TaP (I41md, no. 109) (-2.4% uniaxial strain along [001]) was studied in DFT-r2SCAN, where its lowest optical phonon at the zone centre (negative if imaginary) equals 144.3 cm⁻¹. CaAu2In (Fm-3m, no. 225) was studied in WC, where its calculated band gap equals 0.00 eV.